Simulation summary

| formula | space group | case | theory | remark | e²qQ/h for ¹⁷O [MHz] | spin density integrated over the atom's Voronoi cell [electrons] |
|---|---|---|---|---|---|---|
| m-HfO$_{2}$ | - | C$_{\mathrm{i}}$ center, charge +3, spin 1/2, about C1 symmetry, nucleus: O with 4 Hf at 2.10 to 2.29 Å, 2.44 Å from the atom with the most spin | r2SCAN on HSE06 geometries | this charge is never the stable one | -1.24 | 0.044 |
| α-quartz SiO2 | P3221 | P on Si's site next to a vacancy of Si, charge 0, spin 1/2, about C1 symmetry, nucleus: O with 1 O at 1.33 Å, part of the defect and with the most spin | r2SCAN on HSE06 geometries | - | 20.0 | 0.711 |